Computed values

## Sr₆GaRu₂O₁₂ (space group C2/m), 300 K
r2SCAN results
remark: metallic, and in good metals electrons carry most of the heat; the lattice part leaves out scattering by electrons, so may be too high
κ_L along a in a single 100 nm grain: 2.7 W/m·K
lattice contribution to the thermal conductivity along b within one grain of size 100 nm: 2.9 W/m·K
phonon thermal conductivity in the c direction inside one 100 nm grain: 2.6 W/m·K

## LuZnPO (space group R3̄m), 600 K
r2SCAN results
κ_L along a in a single 100 nm grain: 2.7 W/m·K
lattice contribution to the thermal conductivity along b within one grain of size 100 nm: 2.7 W/m·K
phonon thermal conductivity in the c direction inside one 100 nm grain: 1.4 W/m·K

## SrMnSi₂O₆ (space group C2/c), 300 K
r²SCAN+U results
κ_L along a in a single 100 nm grain: 2.9 W/m·K
lattice contribution to the thermal conductivity along b within one grain of size 100 nm: 2.5 W/m·K
phonon thermal conductivity in the c direction inside one 100 nm grain: 4.8 W/m·K

## Cs3InO3 (space group P21/c), at 300 K
r²SCAN+rVV10 results
κ_L along a in a single 100 nm grain: 0.63 W/m·K
lattice contribution to the thermal conductivity along b within one grain of size 100 nm: 0.63 W/m·K
phonon thermal conductivity in the c direction inside one 100 nm grain: 0.69 W/m·K